First-principles data

C1 Cl8 Sc5 (space group C2/m, No. 12)
functional: r2SCAN
remark: metallic, and in good metals electrons carry most of the heat
B/G: 1.39
longitudinal sound velocity vL: 4.96 km s⁻¹
transverse wave speed cT: 3.01 km s⁻¹
average speed of sound: 3.32 km s⁻¹
Debye temperature θD: 358 K
minimum phonon thermal conductivity: 0.80 W/m·K

Ac3 Cs4 La1 S8 (space group R-3m, No. 166)
functional: HSE06
calculated band gap with SOC: 3.42 eV

Al2 Zr3 (space group P4/mbm, No. 127)
functional: r2SCAN
plasma frequency: 4.22 eV
√⟨v_F²⟩: 3.70 ×10⁵ m/s
ρ0λ product: 11.0 ×10⁻¹⁶ Ω m²
lowest plasma frequency ωp: 2.84 eV
plasma frequency along the direction where it is highest: 6.12 eV
ρλ product along the best axis: 5.68 ×10⁻¹⁶ Ω m²

Au7 Ba1 Cu5 (space group Imm2, No. 44)
functional: r2SCAN
DOS at the Fermi level (SOC included): 0.23 per eV per atom

Na2MgZnSb2 (space group Ibam)
functional: r2SCAN+rVV10
Bader partial charge averaged over Na sites: 0.83 e
Bader partial charge averaged over Mg sites: 1.55 e
Bader partial charge averaged over Zn sites: 0.25 e
Bader partial charge averaged over Sb sites: -1.73 e

cubic spinel Zn2GeO4 (space group Fd-3m, No. 227)
functional: r2SCAN
n(Zn 3d) per atom summed over filled states: 9.9
occupied Zn 3d band centre relative to the VBM: -4.28 eV
n(Ge 4s) per atom summed over filled states: 0.6
occupied Ge 4s band centre relative to the VBM: -7.71 eV
n(Ge 4p) per atom summed over filled states: 1.0
occupied Ge 4p band centre relative to the VBM: -4.54 eV

In5 Ir1 Rh4 (space group P4/mmm, No. 123)
functional: r2SCAN
average QTAIM atomic volume of Rh: 17.9 Å3
average QTAIM atomic volume of Ir: 20.1 Å3
average QTAIM atomic volume of In: 14.6 Å3

In1 Ni3 S2 Sn1 (space group R-3m, No. 166)
functional: r2SCAN
Bader partial charge averaged over Ni sites: 0.06 e
Bader partial charge averaged over In sites: 0.67 e
Bader partial charge averaged over Sn sites: 0.66 e
Bader partial charge averaged over S sites: -0.76 e